Computed values

formula	symmetry	theory	net magnetic moment [μB/atom]
CeNi2As2	I4/mmm	GGA-PBE	0.20